HSE06 on r2SCAN geometries predicts that an H atom (neighbours Zn at 1.72 Å (which has 4 O), In at 2.13 Å (6 O); nearest O at 2.17 and 2.52 Å) with the most spin in its sphere at interstitial H (charge 0; as H on metal; nearest metals Zn at 1.7 Å, In at 2.1 Å, In at 2.7 Å, In at 3.1 Å and Ga at 3.3 Å) in glassy InGaZnO4 (remark: a learned potential made the glass; the structure isn't a minimum in HSE06; this form is never the stable one in HSE06) has a ¹H Fermi contact hyperfine coupling of 855 MHz, a smallest-magnitude principal value of the ¹H hyperfine tensor of 854 MHz, a middle eigenvalue of the ¹H hyperfine matrix (ordered by magnitude) of 854 MHz and a ¹H hyperfine coupling tensor principal component (largest in magnitude) of 857 MHz.
transition-state theory on optB88-vdW//r2SCAN+rVV10 gives the reaction [C2H3O2]* + Mo(NMe2)4 → NMe2* + [C2H3O2]Mo(NMe2)3 (Mo(NMe2)4 = tetrakis(dimethylamido)molybdenum) at a full inhibitor layer of acetic acid (bound by AcOH + OH* → C2H3O2* + H2O; 3.4 per nm²) on amorphous SiO2 with 4.1 OH per nm² (1.45 nm² cell, gas at 10 Pa) (remark: not checked against measurements; an unconfirmed saddle; one patch of a glass that a learned potential made; the slab has a lower form; with estimated vibrations) a log10(r_net / s⁻¹) per site at 150 °C, competing reactions neglected of -1.5, a log10(r_net / s⁻¹) per site at 250 °C, competing reactions neglected of -2.2 and a log10(r_net / s⁻¹) per site at 350 °C, competing reactions neglected of -2.6.
RPBE//rev-vdW-DF2 predicts that the C2H2 adsorbate on a Sc/Si-terminated ScSi(010) slab (bulk axes c < a < b) (remark: the same calculation in rev-vdW-DF2 missed its lab check on binding energies; the program warned about an electronic state) has a Gibbs adsorption energy within the harmonic approximation at 200 °C and 10 Pa of -0.15 eV, a Gibbs adsorption energy within the harmonic approximation at 300 °C and 10 Pa of 0.11 eV and a Gibbs adsorption energy within the harmonic approximation at 400 °C and 10 Pa of 0.37 eV.
r²SCAN predicts that GB diffusion of O in fcc Rh, Σ9 (114)[1-10] symmetric tilt boundary (remark: this method missed its lab check) has an energy of O in the substitutional position above its ground-state configuration there of 0.80 eV and an energy difference between interstitial O and the most stable state of O there of 0.00 eV.
transition-state theory on r2SCAN+rVV10 predicts that HfCl4 adsorbed on a full inhibitor layer of acetic acid (bound by AcOH + OH* → C2H3O2* + H2O; 6.7 per nm²) on OH-terminated amorphous HfO2 (6.7 OH nm⁻²) (A = 1.19 nm² per cell) (remark: not checked against measurements; one patch of a glass that a learned potential made; with estimated vibrations) has an Arrhenius activation energy for molecular desorption (250 °C) of 1.46 eV, a base-10 logarithm of the Arrhenius A factor for non-dissociative desorption in s⁻¹ at 250 °C of 18.6, a log10 of the rate coefficient for molecular desorption in s⁻¹ at 150 °C of 1.2, a log10 of the rate coefficient for molecular desorption in s⁻¹ at 250 °C of 4.5 and a log10 of the rate coefficient for molecular desorption in s⁻¹ at 350 °C of 6.8.
LAK on r2SCAN geometries predicts that an O atom (bonded to 1 In and 2 Ga; 2.93 Å from the defect) at an O vacancy holding one H (charge +1; as H on metal; the missing O was bonded to 1 In and 2 Ga; nearest metals Ga at 2.1 Å, Ga at 2.5 Å, In at 3.1 Å, Ga at 3.2 Å and Ga at 3.6 Å) in indium gallium oxide (amorphous, 2 In per 1 Ga) (remark: such values missed their lab check; a learned potential made the glass) has an electric quadrupole coupling constant C_Q of the O-17 nucleus of 6.51 MHz.
r2SCAN+rVV10 predicts that originally adsorbate-free NiSi(010) (space group setting Pnma, shortest cell edge b) after an uptake of 7.1 Cl atoms/nm² (surface area of 1.13 nm² per cell) (remark: a rebuilt layer, which a real surface needn't reach; from a provisional projection; the starting surface has a lower form) has an ICOHP_avg,before of retained Ni–Si back bonds for surface Ni that ends up bonded to 1 added Cl of -2.13 eV and a mean ICOHP of the intact Ni–Si back bonds after modification, for surface Ni bonded to 1 added Cl of -2.37 eV.
ωB97M-V//ωB97X-D3(BJ) predicts that the gas-phase dissociative ionization e⁻ + GaMeBr → GaBr + CH3⁺ + 2 e⁻ (remark: not checked against measurements) has a reaction threshold energy from thermochemistry at 0 K of 10.57 eV.